First-principles data

r2SCAN meta-GGA run on KNaTaNbO6 in Pmm2 (remark: doubtful: it includes the strain energy of another functional's geometry) finished: energy of mixing from K2TaNbO6 and Na2TaNbO6 in the P4mm structure = 2.015 meV/atom